| crystal | case | method | result |
|---|---|---|---|
| aqueous [NbO(O2)2(OH)]²⁻ | roughly pentagonal pyramidal, singlet, ligand bound by 4 O; ligand, in any protonation state: peroxide | B3LYP-D4/C-PCM with 12 explicit outer waters | mean Nb–O_ligand bond distance 2.021 angstrom; average Nb–O(oxo) bond length 1.777 angstrom; mean Nb–O(hydroxido) bond length 2.025 angstrom; no. of H-bonds donated to outer H₂O 1; H-bond count with outer waters (solute as acceptor) 10 |
| [NbO(O2)(OH)(H2O)3](aq) | pentagonal bipyramidal, singlet, ligand bound by 2 O; ligand, in any protonation state: peroxide | B3LYP-D4/C-PCM with 12 explicit outer waters | mean Nb–O_ligand bond distance 2.018 angstrom; average Nb–O(oxo) bond length 1.761 angstrom; mean Nb–O(hydroxido) bond length 2.015 angstrom; average Nb–O_w bond distance 2.248 angstrom; no. of H-bonds donated to outer H₂O 6; H-bond count with outer waters (solute as acceptor) 6 |